Calculated properties

| crystal | symmetry | system | functional | remark | net magnetic moment [μB per atom] |
|---|---|---|---|---|---|
| Co7Ni | Pmm2 | +0.75% biaxial strain in the (001) plane | PBEsol | - | 1.5 |
| hexagonal YNi₅ | P6/mmm | - | PBEsol | - | 0.2 |
| tetragonal Mg₂CrNi₅B₂ | P4/mbm | - | PBE | - | 0.4 |
| hexagonal ordered Mo₀.₅W₀.₅Ru₂Co | P-6m2 | biaxially strained by +1% in the (0001) plane | PBE | - | 0.4 |
| hexagonal MnNiGe | P63/mmc | +3% uniaxial strain along [1-100] | PBE | - | 1.0 |
| Gd2WBC | P42/mnm | - | PBE+U | - | 2.9 |
| tetragonal Pb₂FeBiO₆ | P4/mmm | - | PBE | - | 0.4 |
| rhombohedral MnHgTe₂ | R3m | - | LAK | not the ground state | 1.2 |